PET-OMat-S (machine-learned potential) gives substitutional Pt on the Pd site (site 2 of 3) in Ba2Pd4SnSb3 (C222) (1-in-12 replacement) an energy of substitution of 0.1 eV.

DFT (PBEsol) predicts that FeIr2Rh (I4/mmm) has a B0 of 296 GPa.

DFT (PBEsol) gives the (11-20) surface of NaBeP (P-6m2) (3.7 Å film) an electron affinity χ of 2.4 eV.

r2SCAN+SOC predicts that Cu substituting for Ir (site 1 of 3) in Ir3PtGe4 (Pm) (1 in 12) (remark: doubtful: it includes the strain energy of another functional's geometry) has an energy of substitution of 0.3 eV.

r2SCAN+SOC gives Cs4CaF5(001) surface (I4/m) (9.0 Å thin film) a vacuum work function of 1.8 eV.

vdW-DF-C09 predicts that CdZn4Se3Te2 (Imm2) has an effective mass of electrons of 0.08 mₑ.

DFT (PBEsol) gives Sc2ZnAl3(10-10) surface (P6_3/mmc) (9.2 Å thin film) a calculated E_gap of 0.0 eV.

HSEsol gives CaCuBi2 (P4/nmm) (remark: doubtful) a density of electronic states g(E) within roughly 0.4 eV on either side of the Fermi level of 0.364 states/eV per atom.